When the (1 1 0) face of tetragonal SnP (tin monophosphide) (space group I4mm) (10.8 Å thick layer) is calculated with DFT-PBEsol, the vacuum work function is 4.26 eV.
When a sheet of 1T-SnSe2 (space group P-3m1) (2 layers) is calculated with SevenNet-l3i5+D3(BJ) (machine-learned potential), the energy of cleavage is 0.34 J/m².
When the (1 0 0) face of orthorhombic OsSb2 (osmium diantimonide) (space group Pnnm) (14.9 Å thick layer) is calculated with DFT-r2SCAN, the vacuum work function is 4.64 eV.
When rhombohedral ScSbSe2Te (space group R3m) is calculated with PBE+D3(BJ), the heat of formation is -0.85 eV/atom.